{"formula": "triclinic Cs3Mg(PH2)2(PO4)", "sg": "P-1, no. 2", "xc": "r²SCAN", "magnetization M [μB/atom]": 0.00}
{"formula": "tetragonal KPtAl", "sg": "P4/nmm, no. 129", "xc": "r2SCAN+rVV10", "crystallographic density Dx [g/cm3]": 5.95, "cohesive energy Ec [eV/atom]": 4.13, "Fermi-level density of states [per eV per atom]": 0.49}
{"formula": "orthorhombic BaSrScAlPo5", "sg": "Cmc21, no. 36", "xc": "r2SCAN+rVV10", "magnetization M [μB/atom]": 0.00}
{"formula": "ε1-Cu3Ge", "sg": "Pmmn", "case": "(001) surface", "xc": "learned potential, on a structure that it relaxed and DFT didn't", "C adsorption energy from a machine-learned potential (structure relaxed with the same potential) [eV]": 3.53, "adsorption energy E_ads of CO (structure optimized and energy computed with a machine-learning interatomic potential) [eV]": -0.54, "adsorption energy difference E_ads(C) − E_ads(CO) from MLIP relaxations [eV]": 4.07}
{"formula": "hexagonal CsSb4O6I", "sg": "P6/mmm, no. 191", "xc": "G₀W₀@r2SCAN", "calculated G₀W₀ gap [eV]": 4.19}
{"formula": "CsBa4Pt4Au", "sg": "Cm", "xc": "GGA-PBE", "magnetization M [μB/atom]": 0.00}
{"formula": "chalcopyrite AgInSe2", "xc": "HSE", "calculated bandgap energy [eV]": 0.93, "experiment": "band gap = 1.2 eV (chalcopyrite, direct)"}
{"formula": "orthorhombic CaThIr", "sg": "Cmcm, no. 63", "xc": "r2SCAN+rVV10", "crystallographic density Dx [g/cm3]": 8.75, "E_compound − E_competing phases [meV per atom]": 76, "cohesive energy Ec [eV/atom]": 6.01, "Fermi-level density of states [per eV per atom]": 0.75}